1. a Si dangling bond (backed by three O) near the interface of SiO2 on Si0.75Ge0.25(001) strained to Si, 3.6 Å into the amorphous SiO2 from interface 2, total charge 0, reaction: Si-H → bare Si + H on a nearby anion: DFT-HSE06 (remark: one path at one site in one model; this method missed its lab check) activation energy of the forward reaction 3.75 eV, activation energy for the reverse reaction, E_a,r 1.29 eV, ΔE_rxn 2.46 eV
2. O vacancy near the interface of La-doped HfO2/SiO2 on Si(001), 0.2 Å into the amorphous HfO2 from interface 2, the first interface of SiO2 with HfO2, total charge +1, reaction: H in the O vacancy → the vacancy + H on a nearby anion: HISS (remark: one path at one site in one model; not checked against measurements) activation energy of the forward reaction 1.94 eV, activation energy for the reverse reaction, E_a,r 0.15 eV, ΔE_rxn 1.80 eV
3. near-interface dangling-bond defect on a Si atom bonded to three C atoms, in SiO₂ on the polar (0001)/(000-1) surfaces of 4H-SiC, 0.8 Å into the 4H-SiC from interface 1, the Si face, (0001), of 4H-SiC against SiO2, total charge 0, reaction: Si• + NH3 → Si-NH2 + H: r2SCAN+rVV10 (remark: one path at one site in one model; an end point may not be fully relaxed; more than one step, with one saddle converged; the path dips below its start; not checked against measurements) activation energy of the forward reaction 2.19 eV
4. near-interface oxygen vacancy in a-SiO₂/a-InGaZnO₄, structural model 2, 1.8 Å into the amorphous SiO2 from interface 1, total charge 0, reaction: Si-Si + H2 → Si-H + H-Si: HISS (remark: one path at one site in one model; may include a change elsewhere in the stack; not checked against measurements) activation energy of the forward reaction 1.71 eV, activation energy for the reverse reaction, E_a,r 3.82 eV, ΔE_rxn -2.11 eV